| compound | symmetry | case | theory | average electron effective mass [mₑ] |
|---|---|---|---|---|
| B6NP5 | Pmm2 | +3% biaxial strain in the (001) plane, other dimensions held | TASK | 0.34 |